Simulation summary

Cs3RbCo2O5 (space group C2/c, no. 15) / PBE+U / net spin moment: 0.00 μB per atom
EuCuAl4 (space group Cmcm) / PBE+U / net spin moment: 0.00 μB per atom